Computed values

Q: What does r2SCAN give for GaBeLa (space group P-6m2, #187)?
A: The ρ is 5.52 g/cm3, the energy relative to the most stable decomposition products is 120 meV/atom, the E$_{coh}$ is 3.91 eV atom⁻¹ and the DOS(E$_{F}$) is 0.70 per eV per atom.

Q: What does r2SCAN give for Ti$_{3}$ScN$_{5}$ (space group C2/m, #12)?
A: The ρ is 4.67 g/cm3, the energy relative to the most stable decomposition products is 49 meV/atom, the E$_{coh}$ is 6.43 eV atom⁻¹ and the DOS(E$_{F}$) is 0.05 per eV per atom.

Task: estimate the r2SCAN result for hexagonal Mn$_{2}$P.
Answer: ρ 6.26 g/cm3, energy relative to the most stable decomposition products 13 meV/atom, E$_{coh}$ 3.82 eV atom⁻¹ and DOS(E$_{F}$) 0.48 per eV per atom
Measurements on it find a density of 6.32 g/cm³ (Fe2P type).

Task: estimate the r2SCAN result for CoFeTi$_{2}$Si (space group Cm, #8).
Answer: ρ 6.04 g/cm3, energy relative to the most stable decomposition products 65 meV/atom, E$_{coh}$ 5.20 eV atom⁻¹ and DOS(E$_{F}$) 0.54 per eV per atom

Q: What does r2SCAN give for VCaC (space group P-1, #2)?
A: The ρ is 2.73 g/cm3, the energy relative to the most stable decomposition products is 191 meV/atom and the E$_{coh}$ is 5.03 eV atom⁻¹.

Q: What does r2SCAN give for VTiN$_{2}$ (space group Fd-3m, #227)?
A: The ρ is 5.66 g/cm3, the E$_{coh}$ is 6.35 eV atom⁻¹ and the DOS(E$_{F}$) is 0.274 per eV per atom.

Q: What does r2SCAN give for GeRuO$_{3}$ (space group C2/c, #15)?
A: The ρ is 6.50 g/cm3, the energy relative to the most stable decomposition products is 344 meV/atom, the E$_{coh}$ is 4.84 eV atom⁻¹ and the DOS(E$_{F}$) is 0.06 per eV per atom.

Q: What does PBEsol give for Mn$_{5}$V$_{7}$C$_{4}$ (space group P4/mmm, #123)?
A: The ρ is 6.92 g/cm3, the energy relative to the most stable decomposition products is 58 meV/atom and the DOS(E$_{F}$) is 0.56 per eV per atom.

Task: estimate the r²SCAN+U+rVV10 result for SnTiO$_{2}$ (space group P2$_{1}$, #4).
Answer: ρ 4.97 g/cm3 and energy relative to the most stable decomposition products 69 meV/atom

Task: estimate the PBEsol result for Ti2VRu6SnGe2 (space group I4/mmm).
Answer: ρ 10.09 g/cm3, energy relative to the most stable decomposition products 20 meV/atom and DOS(E$_{F}$) 0.30 per eV per atom

Q: What does r2SCAN give for AlAgF$_{5}$ (space group C2/c, #15)?
A: The ρ is 4.35 g/cm3, the energy relative to the most stable decomposition products is 44 meV/atom and the E$_{coh}$ is 4.27 eV atom⁻¹.

Task: estimate the r2SCAN result for TaCu$_{2}$O$_{3}$ (space group P2/c, #13).
Answer: ρ 7.54 g/cm3, energy relative to the most stable decomposition products 52 meV/atom, E$_{coh}$ 5.92 eV atom⁻¹ and DOS(E$_{F}$) 0.07 per eV per atom